DFT results

Calculations on a surface Ru atom (bonded to 9 Ru, and to N of the adsorbate; 0.2 Å above the adsorbate-free surface's top heavy atom) beside the adsorbed product of the step SiH3(NiPr2) → SiH3* + NiPr2* on pristine Ru(0001) (coverage 0.99 per nm²) with r²SCAN+rVV10 (remark: the product may have lower forms) yield a length of the shortest ruthenium–ruthenium bond of 2.66 Å, a d_max(Ru–Ru) of 2.76 Å and a d(Ru–N_ads) of 1.98 Å.